| formula | space group | case | theory | result |
|---|---|---|---|---|
| Ba4Ag2Ga | R-3m | Pb substituting for Ag, 1 in 8 | r²SCAN+SOC | mean density of states in a window of roughly ±0.4 eV centred on E_F 0.766 states/eV per atom |
| AlFeMnRu | R3m | neutral Mn antisite on the Al site, 32 atoms per supercell | r2SCAN | mean density of states in a window of roughly ±0.4 eV centred on E_F 0.754 states/eV per atom; spin polarization near the Fermi level -21.39 %; M_tot per cell 21.18 μ_B; maximum spin magnetic moment on a single atom 3.579 μ_B |
| barium iridate (BaIrO3) | C2/c | Bi on the Ba site (10-fold site), site fraction 1/6 | PBEsol | mean density of states in a window of roughly ±0.4 eV centred on E_F 0.547 states/eV per atom |
| HfGaAl2 | I4/mmm | Si substituting for Al, 1 in 18 | HSE06 | mean density of states in a window of roughly ±0.4 eV centred on E_F 0.227 states/eV per atom |